[r2SCAN+rVV10] α-cristobalite SiO2(101) surface with 4.9 single silanol groups per nm², band of the scissor of SiH2 bonded to two O (one mode per cell) at the reacting site after the step O-SiH3* + H2O → O-SiH2(OH)* + H2 (earlier: SiH3(NiPr2) binds at O-H and loses NiPr2 as HNiPr2), simulation cell of 1.6 nm² (remark: such values missed their lab check in r2SCAN+rVV10; the product may have lower forms): harmonic frequency ω = 977 cm-1
[rev-vdW-DF2] β-Si3N4(0001) with 6.0 F and 6.0 NH per nm², band of the antisymmetric Si-N stretch of NH bonded to two Si (mixed with the bend of NH bonded to two Si; motion of the slab's own bonds; 9 modes per cell), simulation cell of 1.5 nm² (remark: such values missed their lab check in r2SCAN+rVV10): ω_harm (intensity-weighted mean) = 940 cm-1
[rev-vdW-DF2] p(2×2) asymmetric-dimer phase of bare Si(100), band of the Si-Cl stretch of Cl bonded to Si (mixed with the motion of the slab's own bonds; one mode per cell) at the reacting site after the step SiMe3Cl → SiMe3* + Cl*, simulation cell of 1.2 nm² (remark: the product may have lower forms): harmonic frequency ω = 487 cm-1